At the SevenNet-l3i5 (machine-learned potential) level, a freestanding sheet of Ta3WS8 (remark: doubtful: the cell and its end members may not have kept one structure) shows an energy of mixing from TaS2 and WS2 as such sheets of 5.222 meV/atom.